Calculated properties

* one F atom replacing one O atom in a-InGaZnO4 at a reduced density of 5.24 g/cm³, at an O site originally bonded to Ga at 1.86 Å, Ga at 1.88 Å, Zn at 2.04 Å: HSE06 (remark: a learned potential made the glass; not checked against measurements; one site in one model) transition level below conduction band (+1/-1) -0.68 eV